Calculations on a Ga atom (bonded to 4 O; 3.25 Å from the defect) at interstitial H (charge -1; as a hydroxyl; nearest metals Ga at 2.4 Å, Zn at 2.6 Å, In at 2.6 Å, Ga at 3.0 Å and Ga at 3.1 Å) in low-density a-InGaZnO₄ (ρ = 4.75 g/cm³) with r2SCAN meta-GGA (remark: such values missed their lab check; a learned potential made the glass; metals trap two of the electrons, and in HSE06 such forms are almost never as stable as charge +1; includes a lasting rearrangement of the glass) yield a NQCC C_Q for Ga-71 of 28.3 MHz and an asymmetry ηQ of the quadrupole coupling tensor of 0.75.